Q: What does r2SCAN meta-GGA give for amorphous indium zinc oxide (In:Zn = 1:3 in atomic ratio) with interstitial chlorine (charge -1, as a chloride ion, with Cl bonded to Zn at 2.36 Å, Zn at 2.67 Å, Zn at 2.71 Å, Zn at 2.77 Å) (remark: a learned potential made the glass; a lower form exists)?
A: The highest harmonic vibrational frequency of the defect atoms (host fixed) is 236 cm^-1 and the net charge on that Cl (Bader partitioning) is -0.69 e.

Task: estimate the r2SCAN meta-GGA result for chlorine substituting for oxygen in amorphous Ga₂O₃ (charge +1, as a chloride ion, with Cl bonded to Ga at 2.19 Å, Ga at 2.51 Å, Ga at 2.63 Å) (remark: a learned potential made the glass).
Answer: highest harmonic vibrational frequency of the defect atoms (host fixed) 330 cm^-1 and net charge on that Cl (Bader partitioning) -0.61 e

Q: What does r2SCAN meta-GGA give for amorphous gallium zinc oxide (Ga:Zn = 1:5 in atomic ratio) with interstitial oxygen (charge -2, as an oxide ion, with O bonded to Ga at 1.89 Å, Ga at 2.00 Å, Zn at 2.02 Å, Zn at 2.07 Å) (remark: a learned potential made the glass; a lower form exists)?
A: The highest harmonic vibrational frequency of the defect atoms (host fixed) is 552 cm^-1 and the net charge on that O (Bader partitioning) is -1.30 e.

Task: estimate the r2SCAN meta-GGA result for interstitial oxygen in amorphous indium gallium zinc oxide (In:Ga:Zn = 4:1:1) (charge -2, as an oxide ion, with O bonded to In at 2.02 Å, In at 2.06 Å, In at 2.24 Å) (remark: a learned potential made the glass; a lower form exists).
Answer: highest harmonic vibrational frequency of the defect atoms (host fixed) 664 cm^-1 and net charge on that O (Bader partitioning) -1.25 e